First-principles data

Calculations on Pt2Cr3Te4 (P3m1) with r2SCAN meta-GGA yield a modulus of rigidity of 12 GPa and a modulus of elasticity of 33 GPa.